DFT results

According to r²SCAN-D4/SMD//B3LYP-D4, the breaking of the silicon–silicon bond in SiH₂(OH)-Si(GeH₃)₃ (a molecular model of SiGe) by the HF₂⁻ ion in water (microsolvated by 3 extra waters, 1 mol/L etchant, associative route) (remark: this method missed its lab check) has a Gibbs energy of the product complex relative to the separated reactants (25 °C) of -81.2 kJ/mol.

At the optB88-vdW//r²SCAN+rVV10 level, MoO2Cl2 adsorbed on a full inhibitor layer of methanesulfonic acid (bound by MeSO3H + OH* → CH3SO3* + H2O; 3.6 per nm²), less one molecule per cell, on amorphous Al2O3 with 7.2 OH per nm² (1.11 nm² cell) (remark: not checked against measurements; includes a rearrangement of the surface; one patch of a glass that a learned potential made; the slab has a lower form) shows a molecular adsorption energy (negative if bound) of -1.29 eV.

According to DFT-r2SCAN, Cu self-diffusion along the Σ19 (331)[1-10] symmetric tilt grain boundary in fcc Cu (remark: this method missed its lab check) has an activation energy including any defect formation (along [1-10]) of 1.12 eV, an activation energy including any defect formation (along [11-6]) of 1.19 eV and an activation energy in the easiest direction minus the bulk's of -0.84 eV.

According to transition-state theory on optB88-vdW//r²SCAN+rVV10, 1,3-dimethylimidazol-2-ylidene adsorbed on clean W(110) (1.13 nm² supercell, gas pressure 10 Pa) (remark: not checked against measurements) has a log10 of the equilibrium fractional coverage by the intact molecule, ignoring reactions (250 °C) of 0.0.